First-principles data

Within RPBE//rev-vdW-DF2, the bond-breaking step MoOCl₄* → MoCl₄* + oxygen adatom on molybdenum (110) with a preadsorbed NH density of 5.3 nm⁻² (slab area 1.12 × 10⁻¹⁴ cm² per cell) (remark: the layer rearranges into a higher form than its reference, and a lower one may exist; a pose with a barely broken bond is lower; an adsorbed state may be short-lived; it may split as it lands) is found to have an ETS − EIS, with the adsorbed reactant as initial state of 0.13 eV.

splitting of CH₃C(C)CHC(C)CH₃* into CH₃C(C)CH* and CH₃CC* on the (0001) face of ruthenium with preadsorbed oxygen at 9.8 × 10¹⁴ cm⁻² (slab area 1.02 × 10⁻¹⁴ cm² per cell) was studied in optB88-vdW//rev-vdW-DF2 (remark: the same calculation in rev-vdW-DF2 missed its lab check on clean surfaces' barriers; the barrier may be too high, as the path starts above the reactants' lowest state), where its ETS − EIS, with the adsorbed reactant as initial state equals 2.73 eV, its reverse Ea relative to isolated adsorbed products equals 1.41 eV and its TS energy shift, covered minus clean surface, gas-referenced equals 2.47 eV.

the dissociation of adsorbed CNH₂ into adsorbed CNH and H on Ir(111) was studied in RPBE//rev-vdW-DF2, where its ETS − EIS, with the adsorbed reactant as initial state equals 1.55 eV.

Within optB88-vdW//rev-vdW-DF2, the dissociation of adsorbed HN(CH₃)₂ into adsorbed N(CH₃)₂ and H on Rh(111) (remark: the same calculation in rev-vdW-DF2 missed its lab check) is found to have an ETS − EIS, with the adsorbed reactant as initial state of 1.27 eV and a saddle-point energy with respect to the gaseous reactant of -0.17 eV.